Simulation summary

gaseous Se(OH)(OtBu), name: (tert-butoxo)(hydroxo)selenium by ωB97M-V//ωB97X-D3(BJ) -> Se 4p contribution to the orbital occupied by the extra electron at the optimized anion geometry 69 %, O 2p contribution to the orbital occupied by the extra electron at the optimized anion geometry 26 %, root-mean-square (RMS) radius of the orbital occupied by the extra electron in the geometry-optimized anion 1.7 Å